Computed values

Calculations on ordered Sn₀.₇₅Ge₀.₂₅S₀.₅Se₁.₅ [P3m1, No. 156] (biaxial ε∥ = -0.8%, (0001) plane) with r2SCAN+D3(BJ) yield a softest optical mode frequency at q = 0 (negative if unstable) of 15.53 cm^-1.
Calculations on Hf₃Si₄C₇ [R3m, No. 160] with r2SCAN yield a mass per unit volume of 6.858 g/cc, a mean nearest-neighbor separation of 1.961 angstrom, a lattice constant a of 3.261 angstrom, a c-axis length of 57.71 angstrom and a mean distance d_avg of the 4 nearest atoms from the Hf site of 2.117 angstrom.
Calculations on K₂BaSnI₆ [R3, No. 146] (uniaxial strain ∥ [112̄0]: +1.6%) with HSE06 yield an atomic volume of 49.8 Å3/atom.
Calculations on Ta3Mo2 [R-3m] with r2SCAN+SOC yield a density of states within about 0.2 eV of the Fermi energy of 0.743 states/eV per atom.
Calculations on Cd₃Al₂Te₆ [R3, No. 146] with PBEsol (remark: without LO-TO splitting) yield a highest optical phonon frequency at Γ of 299 cm^-1.
Calculations on kesterite-type Cu₂ZnGeS₄ (biaxial ε∥ = +3%, (100) plane) with HSE06 yield a softest optical mode frequency at q = 0 (negative if unstable) of 77.30 cm^-1.
With r2SCAN, we obtain for ordered TiTa₀.₅Nb₁.₅ [Cmmm, No. 65] a heat of formation of 0.06 eV atom⁻¹.
Calculations on Mg₂Hg₄Se₅Te [P3m1, No. 156] with PBEsol yield a heat of formation of -0.50 eV atom⁻¹.
Calculations on VMo₂S₅Se [P3m1, No. 156] with SevenNet-0 (machine-learned potential) (remark: doubtful: it includes the strain energy of another functional's geometry) yield a heat of formation of -0.84 eV atom⁻¹.
With PET-OMat-S (machine-learned potential), we obtain for RbY₂TlTe₄ [P6̄m2, No. 187] an elastic constant C44 of 16.65 GPa, a Voigt-Reuss-Hill Poisson ratio ν_VRH of 0.256, an aggregate compressional wave velocity VP of 3.010 km s⁻¹, a polycrystalline shear wave velocity of 1.723 km s⁻¹ and an elastic Debye temperature θD of 171.6 K.
With PET-OMat-S (machine-learned potential), we obtain for HfMn₃CuZn [R3m, No. 160] a heat of formation of -0.06 eV atom⁻¹.
Calculations on PbCrF6 [R-3] (on the lattice of PbMoF6) with optB86b-vdW yield a total magnetic moment per atom of 0.25 Bohr magnetons per atom.